DFT results

## Si3Ge3N8 [R3]
SevenNet-0 (machine-learned potential) results
elastic stiffness constant C44: 100.3 GPa
VRH Poisson's ratio: 0.279
Vickers hardness (empirical model): 17.22 GPa
polycrystalline longitudinal sound velocity: 8.966 km s⁻¹
S-wave velocity of the polycrystalline material: 4.964 km s⁻¹
Debye temperature (elastic): 749.2 K

## BaIn2 [P4/nmm]
PBE+D3 results
formation energy per atom: -0.50 eV per atom